DFT results

Au interstitial in a-La2O3, averaged over the lowest-energy site in each cell | r2SCAN (remark: not checked against measurements; a learned potential made the glass) | (+/-) charge transition level above the VBM: 1.97 eV
bixbyite Dy2O3, Cr interstitial defect | r²SCAN with HSE06 band edges (remark: a lower state may be missing; less sure for a partly filled d or f shell; an unsure finite-size correction; the host's gap may be too narrow) | (4+/3+) charge transition level above the VBM: 0.74 eV | (4+/3+) charge transition level below the CBM: 4.72 eV | (3+/2+) charge transition level above the VBM: 3.18 eV | (3+/2+) charge transition level below the CBM: 2.27 eV
rhombohedral BaTiO3 (R3m), interstitial W | HSE06 (remark: a lower state may be missing; spin-orbit coupling matters here, and is left out; less sure for a partly filled d or f shell; the host's gap is unsure; the guest may have taken a host atom's site; a less sure level; this method missed its lab check) | (3+/2+) charge transition level above the VBM: 3.22 eV | (3+/2+) charge transition level below the CBM: 0.94 eV
B-Nb2O5 (C2/c), interstitial F | DD-RSH-CAM (remark: a lower state may be missing; the guest may have taken a host atom's site; this method missed its lab check) | (+/-) charge transition level above the VBM: 2.78 eV | (+/-) charge transition level below the CBM: 2.04 eV
Al_W-V_S defect pair in a free-standing 2H-WS2 monolayer | dielectric-dependent range-separated hybrid r²SCAN (remark: such values missed their lab check) | (+/0) charge transition level above the VBM: 0.46 eV | (+/0) charge transition level below the CBM: 2.47 eV | vacuum-aligned ε(+1/0): -5.97 eV | (0/-) charge transition level above the VBM: 1.51 eV | (0/-) charge transition level below the CBM: 1.42 eV | vacuum-aligned ε(0/-1): -4.92 eV
ordered Ga0.875Al0.125As (F-43m), Pb at the Ga position, alloy with ordered site occupancy, 4a crystallographic site with 4 adjacent arsenic atoms, 2.46 Å away on average | HSE06 (remark: spin-orbit coupling matters here, and is left out; this method missed its lab check) | (+/0) charge transition level above the VBM: 1.41 eV | (+/0) charge transition level below the CBM: 0.08 eV
cubic Y2O3, Ni at the Y position, Y site, CN = 6 (O), d_avg = 2.28 Å, M = 1 μB (q = -2), 0 μB (q = -3), metastable at q = -3 | HISS (remark: it has rearranged away from the named sites; a lower electronic state was found; one charge would lose its carrier to a band; the host itself traps this carrier about as well; this method missed its lab check) | (2-/3-) charge transition level above the VBM: 6.61 eV | (2-/3-) charge transition level below the CBM: -0.19 eV
ferroelectric orthorhombic HfO2, In at the Hf position | HSE06 (remark: the host's gap may be too narrow; not checked against measurements) | (+/-) charge transition level above the VBM: 0.83 eV | (+/-) charge transition level below the CBM: 5.27 eV
rhombohedral LaAlO3, Ti at the Al position | r²SCAN with HSE06 band edges (remark: less sure for a partly filled d or f shell; r2SCAN misplaces the host's 4f levels; a charge may not be stable; the host's gap may be too narrow; this method missed its lab check) | (0/-) charge transition level above the VBM: 5.24 eV | (0/-) charge transition level below the CBM: 0.08 eV
antiferroelectric PbZrO3, Nb at the Pb position, 4h Wyckoff site, 8 O neighbours, mean distance 2.73 Å | HSE06 (remark: less sure for a partly filled d or f shell; an unsure finite-size correction; the host's gap is unsure) | (+/5-) charge transition level above the VBM: 3.54 eV | (+/5-) charge transition level below the CBM: 0.39 eV
4H-SiC (P63mc), As on Si's site next to vanadium (V, which isn't a vacancy) on Si's site, on the hexagonal site of Si and the quasi-cubic site of Si, net spin 1 μB at charge +1 and 2 μB at charge 0 | HSE06 | (+/0) charge transition level above the VBM: 1.53 eV | (+/0) charge transition level below the CBM: 1.61 eV
tetragonal SrTiO3 (I4/mcm), Mo at the Ti position, net spin moment: 1 μB for charge +1, 2 μB for charge 0 | DD-r²SCAN (remark: depends on the cell's size; may include a distortion of the host itself) | (+/0) charge transition level above the VBM: 2.91 eV | (+/0) charge transition level below the CBM: 0.84 eV
Si2N2O (Cmc21), N on the O site next to a vacant O site, lowest-energy structure taken separately for each charge | HSE06 (remark: not checked against measurements) | (0/-) charge transition level above the VBM: 2.08 eV | pressure coefficient of ε(0/-1) − EV: 4 meV/GPa | d[EC − ε(0/-1)]/dP: 53 meV/GPa
InN, Ag at the In position | r²SCAN with HSE06 band edges (remark: an unsure finite-size correction; less sure for a partly filled d or f shell; a charge may not be stable; this method missed its lab check) | (2+/+) charge transition level above the VBM: 0.11 eV | (2+/+) charge transition level below the CBM: 0.57 eV
Y3Al5O12 garnet, As at the Y position | DD-RSH-CAM (remark: the host's gap may be too wide) | (0/2-) charge transition level above the VBM: 6.14 eV | (0/2-) charge transition level below the CBM: 1.94 eV
Si, Zn on a lattice site next to a H interstitial defect, lowest-energy structure taken separately for each charge | r2SCAN | (0/-) charge transition level above the VBM: 0.12 eV | pressure coefficient of ε(0/-1) − EV: -5 meV/GPa | d[EC − ε(0/-1)]/dP: -13 meV/GPa
bixbyite La2O3, C at the La position, Wyckoff position 24d, coordinated by 6 O at an average distance of 2.45 Å | HSE06 (remark: r2SCAN misplaces the host's 4f levels; a lower state may be missing; the host's gap may be too narrow; this method missed its lab check) | (+/-) charge transition level above the VBM: 3.56 eV | (+/-) charge transition level below the CBM: 1.39 eV
ferroelectric LiTaO3 (R3c), Mn on Ta's site | HSE06 (remark: a less sure level; less sure for a partly filled d or f shell; a charge may not be stable; the host's gap is unsure; this method missed its lab check) | (2+/+) charge transition level above the VBM: 1.04 eV | (2+/+) charge transition level below the CBM: 4.39 eV | (+/0) charge transition level above the VBM: 1.10 eV | (+/0) charge transition level below the CBM: 4.32 eV | (0/-) charge transition level above the VBM: 1.20 eV | (0/-) charge transition level below the CBM: 4.23 eV
bixbyite In2O3, C at the O position next to a H interstitial defect, net spin moment: 1 μB for charge +2, 0 μB for charge +1 | DD-r²SCAN (remark: it has rearranged away from the named sites; one charge is never the lowest (negative U)) | (2+/+) charge transition level above the VBM: 2.68 eV | (2+/+) charge transition level below the CBM: 0.84 eV
α-Al2O3 (R-3c), C on O's site next to a vacancy of O, net spin 1 μB at charge +1 and 0 μB at charge 0, in a metastable form at charge +1 | HISS (remark: this method missed its lab check) | (+/0) charge transition level above the VBM: 4.74 eV | (+/0) charge transition level below the CBM: 4.71 eV
Al7BN8 (Cm), Gd on Al's site, an ordered alloy, on the 4b site with 4 N neighbours at a mean 1.90 Å | HSE06 (remark: the carriers may be the host's own; the host's gap may be too narrow; 4f levels left out) | (2+/0) charge transition level above the VBM: 0.80 eV | (2+/0) charge transition level below the CBM: 4.25 eV | (0/-) charge transition level above the VBM: 4.24 eV | (0/-) charge transition level below the CBM: 0.81 eV
free-standing 1T-ZrSe2 monolayer with Si at the Se site | r²SCAN+rVV10 (remark: a shallow level, mostly set by the cell's size; depends on the cell's size; such values missed their lab check) | (2+/+) charge transition level above the VBM: 0.45 eV | (2+/+) charge transition level below the CBM: 0.39 eV | vacuum-aligned ε(+2/+1): -5.54 eV
Pb2ZrTiO6 (R3m), Re at the Ti position | DD-RSH-CAM (remark: spin-orbit coupling matters here, and is left out; less sure for a partly filled d or f shell; a charge may not be stable) | (2+/+) charge transition level above the VBM: 2.06 eV | (2+/+) charge transition level below the CBM: 2.36 eV | (+/0) charge transition level above the VBM: 2.16 eV | (+/0) charge transition level below the CBM: 2.26 eV
Mg3CdTe4 (P-43m), interstitial B, an ordered alloy | DD-RSH-CAM (remark: a lower state may be missing; spin-orbit coupling matters here, and is left out; this method missed its lab check) | (3+/+) charge transition level above the VBM: 1.22 eV | (3+/+) charge transition level below the CBM: 2.14 eV | (+/0) charge transition level above the VBM: 2.04 eV | (+/0) charge transition level below the CBM: 1.32 eV | (0/-) charge transition level above the VBM: 2.53 eV | (0/-) charge transition level below the CBM: 0.82 eV
single Ga atom adsorbed on a suspended 2H-WSe2 monolayer | HSE06 (remark: such values missed their lab check) | (+/0) charge transition level above the VBM: 1.53 eV | (+/0) charge transition level below the CBM: 0.55 eV | vacuum-aligned ε(+1/0): -3.95 eV | (0/-) charge transition level above the VBM: 2.28 eV | (0/-) charge transition level below the CBM: -0.20 eV | vacuum-aligned ε(0/-1): -3.20 eV
orthorhombic Sb2Se3 (Pnma), interstitial Mo | HSE06 (remark: a lower state may be missing; less sure for a partly filled d or f shell; a charge may not be stable; this method missed its lab check) | (5+/3+) charge transition level above the VBM: 0.21 eV | (5+/3+) charge transition level below the CBM: 1.23 eV | (2-/3-) charge transition level above the VBM: 1.27 eV | (2-/3-) charge transition level below the CBM: 0.17 eV | (3-/4-) charge transition level above the VBM: 1.30 eV | (3-/4-) charge transition level below the CBM: 0.15 eV
cassiterite (SnO2), Mg at the Sn position, net spin moment: 1 μB for charge -1, 0 μB for charge -2 | r2SCAN (remark: this method missed its lab check) | (-/2-) charge transition level above the VBM: 0.59 eV | (-/2-) charge transition level below the CBM: 1.19 eV
Ru interstitial in a-GeSe, averaged over the lowest-energy site in each cell | HSE06 on r²SCAN geometries (remark: not checked against measurements; a learned potential made the glass; charge or spin leaves the guest in some cells; an electronic state is unsure) | (4+/3+) charge transition level above the VBM: 0.01 eV | (3+/2+) charge transition level above the VBM: 0.11 eV | (0/-) charge transition level above the VBM: 0.95 eV
In interstitial in a-Zn2SiO4, averaged over the lowest-energy site in each cell | r²SCAN+rVV10 on r²SCAN geometries (remark: not checked against measurements; a learned potential made the glass; a charge between them is left out, as it didn't stay on the guest) | (3+/+) charge transition level above the VBM: 1.73 eV
ZnSe, Er at the Zn position | HSE06 + a hydrogenic model with r²SCAN's band mass (remark: the host's gap may be too narrow; this method missed its lab check; 4f levels left out) | (+/0) charge transition level above the VBM: 2.40 eV | (+/0) charge transition level below the CBM: 0.02 eV
InP, Si at the In position next to a vacant P site, lowest-energy structure taken separately for each charge | DD-r²SCAN | (+/0) charge transition level above the VBM: 0.81 eV | pressure coefficient of ε(+1/0) − EV: -28 meV/GPa | d[EC − ε(+1/0)]/dP: 116 meV/GPa
ordered Hf0.5Zr0.5O2 (Pc), W at the Hf position next to a vacant O site, alloy with ordered site occupancies, energetically preferred defect structure taken separately for each charge | HSE06 (remark: not checked against measurements) | (4+/3+) charge transition level above the VBM: 2.99 eV